Formula	Space group	Case	Functional	Remark	Result
hexagonal GeNiPd	No. 189	spin-orbit: if heavy	isotropic Eliashberg theory in r²SCAN	-	Tc from the isotropic Eliashberg equations using r2SCAN with any SOC correction applied 0.0 K
MnFeSi2	P21	(10-2) surface	r2SCAN	-	work function Φ 4.5 eV
monoclinic Mg₆SSe₅	No. 12	-	r²SCAN's bands fitted to HSE06's (with spin-orbit coupling)	-	electronic band gap used (HSE06 hybrid functional, spin-orbit effects included) 2.65 eV
O₇Sb₂Sr₂ weberite	-	-	r²SCAN+U	-	E_form -2.4 eV per atom
triclinic CuO₃V	No. 2	temperature: 600, bands: hse06, carriers: electrons, doping: 19	phonons at Γ and the response to a field (r²SCAN+U)	-	low-frequency dielectric constant used as input to AMSET 10.4; effective polar optical phonon energy 43 meV
cubic Ba₃O₁₂Ta₄	No. 229	temperature: 300, mass of: Ta, mass: 92.9	Boltzmann equation in the hybrid HSE06, with Ta's mass set to 92.9	without scattering by electrons; metallic, and in good metals electrons carry most of the heat; the lattice part leaves out scattering by electrons, so may be too high	lattice thermal conductivity along the b axis at room temperature from the Boltzmann transport equation in HSE06 with the atomic mass of one element changed 11.71 W/m-K; c-axis κL at room temperature (HSE06, phonon BTE, one element's mass modified) 11.71 W/m-K
chalcopyrite As₂MgSi	-	-	perturbation theory (r²SCAN)	-	ion-clamped dielectric constant passed to AMSET 8.7
hexagonal B₂Ti₂Zn	No. 187	-	r2SCAN	-	mean atomic volume 12 Å3/atom
monoclinic AuCl₄Cs	No. 15	(311̄) surface	r²SCAN+rVV10	perhaps lowered by a distortion	E_surf 0.2 J/m²
Li2CdSnS4	Pmn21	-	G0W0@r²SCAN	-	one-shot GW lifetime of electrons 15 eV above the bottom of the conduction band 0.75 fs
monoclinic Mo₄O₁₉Sr₇	No. 12	-	HSE06	-	E_form -2.6 eV per atom
HgMn2Te4	Fd-3m	-	r2SCAN	-	shear modulus μ 11 GPa; Young's modulus (Y) 30 GPa